DFT results

| crystal | case | functional | remark | smallest-magnitude principal value of the ¹¹⁹Sn hyperfine tensor [MHz] | A(¹¹⁹Sn) principal value (middle in magnitude) [MHz] | A(¹¹⁹Sn) principal value (largest in magnitude) [MHz] |
|---|---|---|---|---|---|---|
| rutile SnO₂ | indium-gallium pair (In_Sn–Ga_Sn), charge -1, spin 1/2, about Cs symmetry, nucleus: Sn with 6 O at 2.02 to 2.10 Å, 3.77 Å from the atom with the most spin | HSE06 hybrid DFT | the isotropic part lacks core polarization | 10.6 | 11.7 | 12.1 |